Simulation summary

formula & symmetry & case & functional & remark & log10 of the vacancy-to-host-atom ratio at which half of the fluorine is trapped at 100 °C & log10 of the vacancy-to-host-atom ratio at which half of the fluorine is trapped at 400 °C & log10 of the vacancy-to-host-atom ratio at which half of the fluorine is trapped at 800 °C \\
\hline
cubic niobium carbide (NbC) & Fm-3m & bound F–vacancy pair, with the vacancy on the C site, & RPBE on rescaled r2SCAN geometries & not checked against measurements & -50.2 & -27.5 & -16.9 \\